Calculated properties

compound  symmetry  case  functional  remark  pairwise interaction energy ΔE_int (positive = repulsive) [eV]
Cu5SbAs2Se8  P1  far pair  DFT-HSE06  doubtful: it includes the strain energy of another functional's geometry  -1.177
Mg5PbNb2Ir8  Cmmm  middle pair  PET-OMAD-S (machine-learned potential)  -  0.186